Computed values

HSE06 predicts that RaAg2GeS4 [I222] (carriers: holes) has a smallest principal hole effective mass (HSE06) of 0.44 m₀, a HSE06-calculated hole mass m_h along the highest-mass direction of 0.66 m₀, an assured hole DOS mass m_dh calculated with the HSE06 hybrid functional of 0.49 m₀, a p-type Fermi surface complexity factor calculated with the HSE06 hybrid functional of 1.0, an assured HSE06 complexity factor for holes of 1.0 and a smallest HSE06-calculated vertical energy distance from the hole band to the next band near the VB edge of 1.44 eV. HSE06 gives Pd2PtSe3 [P42/mbc] a calculated lowest direct bandgap of 1.04 eV. r2SCAN gives a (010)-oriented surface of orthorhombic Zn2OH(OH) [No. 36] a surface energy per unit area of 0.21 J m-2. r2SCAN, from the Fermi surface gives cubic Ac-Al compound AcAl2 [No. 227] a mean intraband plasma frequency of 4.10 eV. r2SCAN+U gives triclinic Ba3HgMn4(SO4)8 [No. 1] a highest magnetic moment on any atom of 4.29 Bohr magnetons and a saturation magnetization of 0.17 T. r2SCAN+rVV10 gives trigonal Sc5GeNb18S36 [No. 149] an E_f of -1.55 eV/atom. r2SCAN+rVV10 predicts that a neutral Se vacancy in Sr3Cd2As2Se2 [Pnnm] (Se-rich) has a formation enthalpy of 3.55 eV. r2SCAN gives orthorhombic SrB4O7 (strontium tetraborate) [No. 18] a net magnetic moment μ of 0.00 μ_B/atom. r2SCAN gives trigonal KIrSeS [No. 164] a net magnetic moment μ of 0.00 μ_B/atom. r2SCAN+rVV10 gives monoclinic K2W7S16 (potassium tungsten sulfide) [No. 7] a D_calc of 4.97 g/cm^3, a signed distance to the hull of all other phases (positive above) of 62 meV per atom and an E_coh of 5.31 eV/atom. HSE06 gives orthorhombic ordered Sc0.25Ga0.75N [No. 36] a net magnetic moment μ of 0.00 μ_B/atom. r2SCAN gives monoclinic Li2Ti4N5 (lithium titanium nitride) [No. 12] a D_calc of 4.03 g/cm^3, a signed distance to the hull of all other phases (positive above) of 133 meV per atom, an E_coh of 5.68 eV/atom and a N(E_F) of 0.29 per eV per atom. r2SCAN+rVV10 predicts that rhombohedral Ba2YCu2Si2 (barium yttrium copper silicide) [No. 166] has a cell volume per atom of 27.8 Å3/atom. r2SCAN+rVV10 gives triclinic Sc13Hf15N29 (scandium hafnium nitride) [No. 1] a net magnetic moment μ of 0.00 μ_B/atom. r2SCAN+rVV10 predicts that tetragonal CdAl2SiSb4 [No. 121] has a cell volume per atom of 29.5 Å3/atom. band alignment (HSE06, as a correction to r2SCAN+rVV10) gives a triclinic Bi3AsO6(100) slab [No. 2] (against: water) a height of the HSE06 conduction band edge above the water reduction level at pH 7 of 1.59 eV, a band-edge overpotential for oxygen evolution χ(O₂) at pH 7 (HSE06) of 0.57 eV and a limiting overpotential available for splitting neutral water on the most stable crystal face at the HSE06 level of 0.57 eV.